According to ωB97M-V//ωB97X-D3(BJ), gaseous Ni(EtCp)H (name: (ethylcyclopentadienyl)hydridonickel) (remark: not checked against measurements; spin-contaminated) has a vertical ionization energy of 8.06 eV.
At the r2SCAN meta-GGA level, Ar_i in ZrO2 [P42/nmc] shows a distance from the Ar atom to its nearest neighbour, Zr (charge +4) of 2.43 Å, a distance from the Ar atom to its nearest neighbour, O (charge +2) of 2.34 Å and a distance from the Ar atom to its nearest neighbour, O (charge -1) of 2.41 Å.
At the r2SCAN ΔSCF on r2SCAN+rVV10 geometries level, a surface As atom (bonded to H and 3 Ga; 0.4 Å below the adsorbate-free surface's top heavy atom) beside reacted HCl (split into Cl (on Ga) and H (on As)) on clean GaAs(110) (adsorbate coverage of 0.74 per nm²) (remark: its lab check passed, but had no case like this; its calibration, in a metal, may not carry over; other products may be lower) shows a core-level As 3d5/2 binding energy (from the vacuum level of the adsorbate-free surface, calibrated to one measured line) of 46.53 eV.
According to optB88-vdW//rev-vdW-DF2, the dissociation step *CHCNCH → *CHNC + *CH on the (10-11) facet of Ru (remark: not checked against measurements) has a reaction energy (each species adsorbed separately) of -0.78 eV.
According to harmonic transition-state theory on optB88-vdW//rev-vdW-DF2, the reaction MoCp(CO)* → Mo(CO)* + (Cp)* on Mo(110) (remark: the same calculation in rev-vdW-DF2 missed its lab check on barriers; close to its periodic image, so may depend on the cell's size) has a log10 of the forward rate constant in s⁻¹ (200 °C) of 2.4, a log10 of the forward rate constant in s⁻¹ (300 °C) of 4.2 and a log10 of the forward rate constant in s⁻¹ (400 °C) of 5.5.
At the RPBE level, migration of the Al self-interstitial along the Σ5 (210)[001] STGB in CsCl-type NiAl (remark: not checked against measurements) shows a migration barrier (along [001]) of 0.83 eV.
According to transition-state theory on ωB97M-V//r2SCAN+rVV10, the reaction [C5H9O2]* + Hf(NMe2)4 → NMe2* + [C5H9O2]Hf(NMe2)3* (Hf(NMe2)4 = tetrakis(dimethylamido)hafnium) at a full inhibitor layer of pivalic acid (bound by tBuCOOH + OH* → C5H9O2* + H2O; 3.3 per nm²) on amorphous HfO2 with 6.7×10¹⁴ OH/cm² (at a gas pressure of 10 Pa, in a 1.19 nm² simulation cell) (remark: not checked against measurements; a higher saddle may lie on the way; an unconfirmed saddle; one patch of a glass that a learned potential made; with estimated vibrations) has a Arrhenius activation energy of the reaction from the adsorbed state (250 °C) of 1.81 eV, a log10 of the rate constant of the reaction from the adsorbed state in s⁻¹ (250 °C) of -9.9 and a log10 of the forward rate per site in s⁻¹, ignoring the reverse reaction (250 °C) of -19.1.
According to r2SCAN+rVV10, WF6 on clean β-Ga2O3(010) (0.73 intact molecules per nm²) (remark: the surface is metastable, as it has a lower form; at best metastable, as a reacted form is lower in r2SCAN+rVV10; a bond of the surface opens) has a shortest bond from adsorbate F to surface Ga of 1.85 Å, a shortest bond from adsorbate W to surface O of 1.77 Å and a largest change in W-F bond length on adsorption of 0.294 Å.
At the DFT (PBEsol) level, Sn_6/ML-MoS2 (ML = monolayer) (lowest-energy isomer identified, without surface reaction) (remark: the same calculation in r2SCAN+rVV10 missed its lab check) shows a binding energy per atom against isolated adatoms (positive if bound) of 1.77 eV, an energy to detach one atom as an isolated adatom of 2.52 eV, an energy to split into adsorbed clusters of 4 and 2 atoms of 2.91 eV and an energy to split into adsorbed clusters of 3 and 3 atoms of 2.97 eV.
At the r2SCAN+rVV10 level, a neutral Ge atom on Al's site in pristine AlN(11-20) (1.07 nm² supercell) (remark: its k-points omit Γ, so the gap may be too wide; the reference has a trapped carrier, so it depends on that one's depth) shows a highest occupied level of the slab (with Ge in the top atomic layer, relative to vacuum) of -4.87 eV, a lowest unoccupied level of the slab (with Ge in the top atomic layer, relative to vacuum) of -3.27 eV, a highest occupied level of the slab (with Ge in the second atomic layer, relative to vacuum) of -3.37 eV and a lowest unoccupied level of the slab (with Ge in the second atomic layer, relative to vacuum) of -2.46 eV.
According to RPBE//rev-vdW-DF2, MoNI3* dissociation to MoNI2* and I* on the Mo/N termination of β-Mo2N(001) (remark: the program warned about an electronic state) has an activation barrier from the adsorbed reactant of 0.05 eV.
According to r2SCAN meta-GGA, a Ga atom (bonded to 4 O; to 5 O without the defect; 2.98 Å from the defect) at interstitial H (charge -1; as a hydroxyl; nearest metals Ga at 2.3 Å, Ga at 2.4 Å, Ga at 3.0 Å, Ga at 3.0 Å and Ga at 3.1 Å) in amorphous InGaZnO4 with a low mass density of 5.53 g cm⁻³ (remark: such values missed their lab check; a learned potential made the glass; metals trap two of the electrons, and in HSE06 such forms are almost never as stable as charge +1; includes a lasting rearrangement of the glass) has a quadrupole coupling C_Q of ⁷¹Ga of -26.4 MHz and a field-gradient asymmetry η of 0.03.
According to rev-vdW-DF2, a vacancy of Se beside a vacancy of Se across the layer in free-standing monolayer SnSe (puckered) (remark: the same atoms are lower as another defect; an unsure charge correction; such values missed their lab check) has a transition level above valence band (-1/-2) of 0.94 eV, a transition level below conduction band (-1/-2) of 0.07 eV and a transition level relative to the vacuum level (-1/-2) of -3.59 eV.
At the PBE0-D3(BJ)//ωB97X-D3(BJ) level, gaseous IrO2 (name: iridium dioxide) (remark: not checked against measurements) shows a vertical ionization energy of 11.00 eV, an adiabatic ionization energy of 10.57 eV, a vertical electron affinity of 3.41 eV, an adiabatic electron affinity of 3.46 eV and an anion vertical detachment energy of 3.52 eV.
According to HSE06 hybrid DFT, germanium-doped Hf0.25Zr0.75O2 in the polar Pca2_1 phase, Ge on 3.12% of cation sites (0 GPa, Zr24Hf7GeO64 quasirandom supercell, single configuration, single domain, 1-axis on the long axis, 3-axis on the polarization vector as defined from cubic fluorite) (remark: not checked against measurements) has a piezoelectric constant e33 of -1.50 C/m², a piezoelectric constant e31 of -2.29 C/m², a piezoelectric constant e32 of -1.74 C/m², a piezoelectric constant e15 of -0.42 C/m² and a piezoelectric constant e24 of 0.73 C/m².
At the LC-ωPBE-D3(BJ)/SMD//B3LYP-D4 level, Si–O bond cleavage in SiF3-OAs(OH)2 (a cluster model of As-doped oxide) by OH⁻ in aqueous solution (explicit solvation by 3 further H2O, 1 mol dm⁻³ etchant, by an associative mechanism) (remark: this method missed its lab check) shows a Gibbs energy barrier at 25 °C (largest rise from the reactants or any minimum reached first) of 60.9 kJ/mol and a log10 of the Eyring rate per bond in s⁻¹ (25 °C, 1 mol/L of etchant) of 2.1.